Q: What does PBEsol give for a neutral Ta-on-Pb antisite defect (Ta_Pb) in Pb2AlTaO6 [No. 148] (supercell size: 40 atoms, reference: pure elements)?
A: The defect formation enthalpy ΔH_f is 2.93 eV.

Q: What does LDA give for a neutral Ti-on-Zn antisite (next to 4 Ni and 8 Zn) in Ti2NiZn5 [I4/mmm] (32-atom cell, from the pure elements) (remark: doubtful: it includes the strain energy of another functional's geometry)?
A: The defect formation enthalpy ΔH_f is -0.12 eV.